Calculated properties

Calculations on cubic Ti-V-Ru compound TiVRu2 (Fm-3m) with r2SCAN meta-GGA yield a first-neighbor distance r(Ti–Ru) of 2.62 Å and a first-neighbor distance r(V–Ru) of 2.62 Å.